First-principles data

Task: estimate the DFT-r2SCAN result for rutile-type O$_2$Ru.
Answer: DOS within ~0.2 eV of E$_F$ 0.493 states/eV per atom

Q: What does DFT-r2SCAN give for Cd$_3$Li [P6$_3$/mmc] (remark: doubtful)?
A: The DOS within ~0.2 eV of E$_F$ is 0.272 states/eV per atom.

Q: What does DFT-PBEsol give for O$_4$RuW [Cmmm] (biaxial ε$_∥$ = -2.4%, (001) plane)?
A: The DOS within ~0.2 eV of E$_F$ is 0.616 states/eV per atom.

Q: What does DFT-PBEsol give for Cu$_3$Ir [Cmmm] (external pressure of 4 GPa)?
A: The DOS within ~0.2 eV of E$_F$ is 0.538 states/eV per atom and the average v$_F$ is 5.186 10⁵ m/s.

Q: What does DFT (LDA) give for AlCu [P$\bar{6}$m2] (uniaxial strain ε = -2.25% along [0001])?
A: The DOS within ~0.2 eV of E$_F$ is 0.232 states/eV per atom, the average v$_F$ is 8.481 10⁵ m/s, the E$_{strain}$ is 5.106 meV per atom and the uniaxial stress (tension positive) is -5.667 GPa.

Task: estimate the DFT-r2SCAN result for NbP [P-6m2].
Answer: DOS within ~0.2 eV of E$_F$ 0.204 states/eV per atom

Q: What does DFT (LDA) give for CN$_3$Zr$_4$ [Cmmm] (biaxial ε$_∥$ = -0.75%, (001) plane)?
A: The DOS within ~0.2 eV of E$_F$ is 0.289 states/eV per atom.

Q: What does rSCAN give for an atomically thin sheet of NbS$_4$Se$_4$TaZr$_2$ (+1.5% in-plane biaxial strain) (remark: doubtful)?
A: The DOS within ~0.2 eV of E$_F$ is 0.523 states/eV per atom.

Task: estimate the vdW-DF2 result for Pt3PdGeSi3 [Pm] (-1.5% biaxial strain in the (100) plane).
Answer: DOS within ~0.2 eV of E$_F$ 0.296 states/eV per atom, E$_{strain}$ 3.402 meV per atom and average in-plane normal stress (+ tensile, − compressive) -2.281 GPa

Task: estimate the DFT-PBE result for CuO$_4$S [F$\bar{4}$3m].
Answer: DOS within ~0.2 eV of E$_F$ 0.973 states/eV per atom, DOS spin polarization near E$_F$ -99.39 % and maximum local spin moment 0.599 μ_B
Experimentally, CuO4S (Pnma) has an ordered moment of 0.83 μB (for Cu, 4.2 K).

Q: What does PW91 give for VAsF [P3m1]?
A: The DOS within ~0.2 eV of E$_F$ is 0.612 states/eV per atom.

Q: What does DFT-r2SCAN give for Hf2Ti2CN3 [R3m]?
A: The DOS within ~0.2 eV of E$_F$ is 0.350 states/eV per atom.